amorphous In-Zn mixed oxide with a molar In-to-Zn ratio of 5:1, O atom (bonded to 3 In and 1 Zn; 2.93 Å from the defect) at interstitial H (charge -1; as H on metal; nearest metals In at 1.9 Å, In at 2.0 Å, Zn at 2.7 Å, In at 3.2 Å and In at 3.4 Å) / DFT-r2SCAN (remark: not checked against measurements; a learned potential made the glass; usually not the lowest form at this charge; without the cell's charged background, about 0.2 eV higher per unit of positive charge; with the core hole its sign may differ) / initial-state chemical shift of the O 1s binding energy from its mean in the defect-free film -0.54 eV / initial-state ΔBE(O 1s) vs. the same atom without the defect -0.09 eV